Computed values

Calculations on Ag2AlGaS2Te2 in C2 with PET-OMat-S (machine-learned potential) yield an E_f of -0.45 eV per atom.
With PET-OMat-S (machine-learned potential), we obtain for NiCuAl2 in Fm-3m an E_f of -0.44 eV per atom.
Calculations on ordered YAs0.25P0.5Sb0.25 in Cmmm with MS-B86bl (remark: doubtful: it includes the strain energy of another functional's geometry) yield an E_f of -1.52 eV per atom.
Calculations on InBSb2 in P3m1 with r²SCAN+D3(BJ) (remark: doubtful: it includes the strain energy of another functional's geometry) yield an E_f of 0.39 eV per atom.
Calculations on ordered Al0.75In0.25P0.25Sb0.75 in Pm with HSE06 hybrid DFT (remark: doubtful: it includes the strain energy of another functional's geometry) yield an E_f of -0.30 eV per atom.
Calculations on intermetallic ZrTi3Nb3 in P2_1/m with vdW-DF-cx (remark: doubtful: it includes the strain energy of another functional's geometry) yield an E_f of 0.07 eV per atom.
Calculations on ScAlTaNbO8 in Cm with SevenNet-l3i5+D3(BJ) (machine-learned potential) yield an E_f of -2.96 eV per atom.
With PET-OMAD-S (machine-learned potential), we obtain for Cs3La3TeS5 in Cm an E_f of -1.72 eV per atom.
With PET-MAD-S 1.6 (machine-learned potential), we obtain for ordered PbSnS0.5Te1.25Se0.25 in P2/m an E_f of -0.45 eV per atom.
With r2SCAN meta-GGA, we obtain for tantalum molybdenum selenide (TaMo3Se8) in P-6m2 (remark: doubtful: it includes the strain energy of another functional's geometry) an E_f of -0.79 eV per atom.
Calculations on TaSn2S2Se4 in C2/m with r²SCAN+D3(BJ) yield an E_f of -0.61 eV per atom.
With rVV10, we obtain for a 2D form of ordered HfS0.5Se1.5 in P2/m (1 layer thick) an E_f of -1.28 eV per atom.
Calculations on Ba3Ca3As4P2 in R32 with r²SCAN+rVV10 (remark: doubtful: it includes the strain energy of another functional's geometry) yield an E_f of -1.27 eV per atom.
With r2SCAN meta-GGA, we obtain for intermetallic V6CrOsRu4 in Immm an E_f of -0.30 eV per atom.
Calculations on titanium molybdenum nitride (TiMo5N6) in I4/mmm with vdW-DF-C09 (remark: doubtful: it includes the strain energy of another functional's geometry) yield an E_f of -0.87 eV per atom.
Calculations on Sc4AsS3 in I4/mmm with DFT (PBEsol) yield an E_f of -1.88 eV per atom.
With HSE06 hybrid DFT, we obtain for intermetallic VZn3Ga3 in R-3m an E_f of -0.12 eV per atom.
Calculations on copper zinc gallium germanide (Cu8Zn2GaGe) in P-1 with DFT (PBEsol) yield an E_f of -0.06 eV per atom.
With PET-OMat-S (machine-learned potential), we obtain for intermetallic YHfPt4Ga2 in P-6m2 an E_f of -1.01 eV per atom.
With DFT (PBEsol), we obtain for chromium manganese ruthenium arsenide (CrMnRuAs) in F-43m (remark: doubtful) an E_f of -0.09 eV per atom.
Calculations on lanthanum aluminum oxide (LaAlO3) in Imma with vdW-DF-cx (remark: doubtful: it includes the strain energy of another functional's geometry) yield an E_f of -3.69 eV per atom. When LaAlO3 (perovskite, R-3c) is measured, the formation enthalpy is -1801.6 kJ/mol (298 K).
With DFT-LDA, we obtain for Y6Cu6TeSe2 in P-62m (remark: doubtful: it includes the strain energy of another functional's geometry) an E_f of -0.78 eV per atom.
Calculations on RuNi2Cu in P4/mmm with DFT (PBEsol) yield an E_f of 0.08 eV per atom.
With BEEF-vdW, we obtain for intermetallic Ti2TaMo3 in P4mm (remark: doubtful: it includes the strain energy of another functional's geometry) an E_f of -0.10 eV per atom.